DFT results

Ni2IrV2Si4 [P3m1, no. 156] by PET-OMat-S (machine-learned potential) => energy of formation -0.24 eV per atom
Be2Hg3Se2Te3 [R3m] by PET-OMat-S (machine-learned potential) => energy of formation -0.17 eV per atom
Mg3S2Se [P6_3mc, no. 186] by PET-OMat-S (machine-learned potential) => energy of formation -1.36 eV per atom
Ga5InB2Sb8 [R3m, no. 160] by PET-OMat-S (machine-learned potential) => energy of formation 0.13 eV per atom
Ga2CuPd [P4/mmm, no. 123] by RPA@r2SCAN => energy of formation -0.34 eV per atom
Ga6N2P3As [Cm, no. 8] by DFT (PBEsol) => energy of formation -0.29 eV per atom
BiSr2PO6 [Cmc2_1, no. 36] by r2SCAN meta-GGA => energy of formation -2.73 eV per atom
Ru3TaTi2 [Cmmm, no. 65] by r2SCAN meta-GGA => energy of formation -0.70 eV per atom
ZnAuNi2 [P4/mmm, no. 123] by DFT (PBEsol) => energy of formation -0.12 eV per atom
HgMnH6 [C2/m] by rev-vdW-DF2 => energy of formation 0.47 eV per atom
Cd3BeMg2Te6 [P3m1, no. 156] by DFT (PBEsol) => energy of formation -0.47 eV per atom
MnVBaP2 [F222, no. 22] by DFT (PBEsol) (remark: not the ground state) => energy of formation -0.84 eV per atom
AgRbCs2F6 [Fm-3m, no. 225] by SevenNet-0 (machine-learned potential) => energy of formation -2.10 eV per atom
Sn2Sc6O [P-3m1, no. 164] by DFT (PBEsol) => energy of formation -1.15 eV per atom
PtHf3 [Pm-3n, no. 223] by r2SCAN+rVV10 => energy of formation -0.57 eV per atom
BiLiRb2F6 [Fm-3m, no. 225] by DFT (PBEsol) => energy of formation -2.66 eV per atom
SAsF3 [Pnma, no. 62] by rev-vdW-DF2 (remark: doubtful: it relaxed to a cell whose proportions differ from the given one's by over 8%) => energy of formation -0.74 eV per atom
C3H7NO2Se [P2_12_12_1, no. 19] by HSE06+D3(BJ) (remark: doubtful: it includes the strain energy of another functional's geometry) => energy of formation -0.44 eV per atom
Zn4SSeTe2 [C2/m, no. 12] by SevenNet-0 (machine-learned potential) => energy of formation -0.31 eV per atom
Bi2Al2Au5Co [P3m1, no. 156] by DFT (PBEsol) => energy of formation -0.02 eV per atom
Pd5WTe [P4/mmm, no. 123] by r2SCAN meta-GGA => energy of formation -0.04 eV per atom
HfCa2GeO6 [I4/m, no. 87] by HSE06 hybrid DFT => energy of formation -2.95 eV per atom
Fe3CoPt4Ni4 [Pmm2] by DFT (PBEsol) => energy of formation -0.15 eV per atom
Al3AgIn4 [P4/mmm, no. 123] by PET-MAD-S 1.6 (machine-learned potential) => energy of formation 0.14 eV per atom